According to DFT (PBE), Sr<sub>2</sub>ZrRuO<sub>6</sub> in C2/m (+1% uniaxial strain parallel to [100]) has a V/N of 13 Å^3/atom.
According to DFT (PBEsol), Na2OsBr6 in Fm-3m has a V/N of 28 Å^3/atom.
According to PET-OMat-S (machine-learned potential), PtNiCu<sub>3</sub> in R3m (+2% isotropic strain within the (0001) plane) has a V/N of 13 Å^3/atom.
At the RPBE level, L12 PtAu<sub>3</sub> (remark: doubtful: the k-mesh, or the interpolation on it, may be too coarse) shows a density of electronic states g(E) within roughly 0.2 eV on either side of the Fermi level of 0.473 states/eV per atom and a Fermi velocity averaged over the Fermi surface of 6.787 10⁵ m/s.